compound, symmetry, case, theory, remark, E_form [eV]
ordered ZrSe₁.₅Te₀.₅, -, "neutral Zr vacancy (next to 4 Se and 2 Te) in a sheet, 24-atom simulation cell, with respect to the elemental phases", r2SCAN, -, 5.66
Ta₃WS₇Se, No. 8, "neutral S interstitial, 36-atom simulation cell, with respect to the elemental phases", rev-vdW-DF2, doubtful: it includes the strain energy of another functional's geometry, 1.56
Li₂BaAs₂, No. 139, "neutral Li vacancy, 45-atom simulation cell, with respect to the elemental phases", PBEsol, doubtful, 1.34
ScNbSi, No. 129, "neutral Sc vacancy, 24-atom simulation cell, with respect to the elemental phases", PET-MAD-S 1.6 (machine-learned potential), -, 3.45
Mg₂RhIn₃, No. 51, "neutral interstitial H atom, 24-atom simulation cell, with respect to the elemental phases", LDA, doubtful: it includes the strain energy of another functional's geometry, 0.77
RuCo₆Cu₅, No. 6, "neutral Cu vacancy (next to 5 Co and 7 Cu), 48-atom simulation cell, with respect to the elemental phases", PET-OMat-S (machine-learned potential), -, 1.27
InAl₇P₂As₆, No. 160, "neutral Al vacancy (site 1 of 7), 48-atom simulation cell, with respect to the elemental phases", PBEsol, -, 4.00
NbRu₂Cu, No. 123, "neutral Ru antisite on the Cu site, 32-atom simulation cell, with respect to the elemental phases", HSE06, doubtful: it includes the strain energy of another functional's geometry, -0.73
Y₃TaPt₁₂, No. 123, "neutral Pt vacancy (site 2 of 5), 32-atom simulation cell, with respect to the elemental phases", r2SCAN, -, 1.97
V3CrSnTe8, R3m, "neutral Te vacancy (next to 1 Cr, 1 Sn and 2 V), 26-atom cell, from the pure elements", r2SCAN+rVV10, doubtful: it includes the strain energy of another functional's geometry, 1.72
BaPt3Cu2, P6/mmm, "neutral H interstitial, 36-atom cell, from the pure elements", vdW-DF2, doubtful: it includes the strain energy of another functional's geometry, 0.79
Ta₅NbC₆, No. 164, "neutral interstitial B atom, 48-atom simulation cell, with respect to the elemental phases", optB88-vdW, doubtful: it includes the strain energy of another functional's geometry, 3.68
Ba₄Ga, No. 87, "neutral interstitial H atom, 25-site supercell, μ_Ga at the Ga-rich limit", MS-PBEl, doubtful: it includes the strain energy of another functional's geometry, -0.63
IrGe₂, No. 12, "neutral Ge vacancy (site 3 of 3), 36-site supercell, μ_Ge at the Ge-rich limit", r2SCAN, -, 1.82
Co₄NiCu₃, No. 166, "neutral Ni antisite on the Cu site, 32-atom simulation cell, with respect to the elemental phases", r2SCAN, -, -0.23
Ir3B2, Fdd2, "neutral Ir vacancy (site 2 of 2), 30-atom cell, B-rich", PET-OMAD-S (machine-learned potential), -, 1.95
In₃Al₃N₅P, No. 8, "neutral N vacancy (site 1 of 5), 36-atom simulation cell, with respect to the elemental phases", r2SCAN+rVV10, doubtful: it includes the strain energy of another functional's geometry, 3.02
Hf3Ta4C7, C2/m, "neutral C vacancy (site 1 of 4), 42-atom cell, from the pure elements", PBEsol, -, 0.82
Ge₂Sb₄STe₇, No. 8, "neutral Te vacancy (site 2 of 7), 42-atom simulation cell, with respect to the elemental phases", HSE06, doubtful: it includes the strain energy of another functional's geometry, 1.35
V₆RhGa, No. 200, "neutral Ga vacancy, 32-atom simulation cell, with respect to the elemental phases", PET-OMat-S (machine-learned potential), -, 3.52
NiCu₂Si, No. 119, "neutral Cu antisite on the Ni site, 32-atom simulation cell, with respect to the elemental phases", r2SCAN-L, doubtful: it includes the strain energy of another functional's geometry, 0.57
CaH2CdO2Cl2, P3m1, "neutral Ca-on-Cd antisite, 32-atom cell, from the pure elements", LDA, doubtful: it includes the strain energy of another functional's geometry, -4.57
Nb₂Co₃Cu, No. 166, "neutral Nb vacancy, 24-atom simulation cell, with respect to the elemental phases", HSE06, doubtful: it includes the strain energy of another functional's geometry, -7.10
Y6GaAs2Se3, C2/m, "neutral Ga interstitial, 36-atom cell, from the pure elements", HSE06, doubtful: it includes the strain energy of another functional's geometry, 1.95